DFT results

compound, system, functional, remark, closest Si(ads)–Co(surf) contact [Å], closest H(ads)–Co(surf) contact [Å], largest C-N bond length inside the adsorbate [Å], internal N-Si bond length of the adsorbate [Å], largest Si-H bond length inside the adsorbate [Å]
SiH3N(CH3)2 adsorbed on Co/Si-terminated CoSi(100) precovered with 4.3 PF3 per nm², 1.17 nm² cell, rev-vdW-DF2, an adsorbed state may be short-lived, 2.62, 1.58, 1.46, 1.71, 1.66